Calculated properties

When the (111) surface plane of Ba$_{2}$SrTeO$_{6}$ (Fm$\bar{3}$m) is calculated with r2SCAN, the valence band maximum below the vacuum level is 3.13 eV. When Be$_{16}$Si$_{16}$BiAs$_{31}$ (C2) is calculated with r²SCAN, without spin-orbit coupling, averaged at 300 K, over all directions, the mean hole effective mass m$_{h}$* is 0.37 m_e. We ran r2SCAN on PtIn (P6$_{3}$/mmc) and found that its heat of formation is -0.63 eV per atom. When CaTiO3 (Pnma) is measured, the band gap is 3.4 eV. We ran r2SCAN on calcium titanate (R$\bar{3}$) and found that its theoretical bandgap is 4.15 eV. We ran PBEsol on LaAuO$_{3}$ (Pbcm) and found that its elastic shear modulus is 50 GPa and its Young's modulus E is 131 GPa. When the (102) surface plane of Cu$_{2}$BeSiTe$_{4}$ (I$\bar{4}$) is calculated with r2SCAN (remark: may be polar), the surface energy is 0.47 J m-2. When the (001) surface plane of Hf$_{2}$Bi (I4/mmm) is calculated with r2SCAN (remark: on (001), next to Hf), the kinetic barrier to dissociative adsorption of NH$_{3}$ gas with the r2SCAN meta-GGA is 0.53 eV, the kinetic barrier to dissociation of surface-bound NH$_{3}$ with the r2SCAN meta-GGA is 1.57 eV and the r2SCAN transition-state energy for NH$_{3}$ dissociation is 0.534 eV. We ran HSE06 on MgSb4Te7 (P-3m1) and found that its theoretical bandgap is 0.58 eV.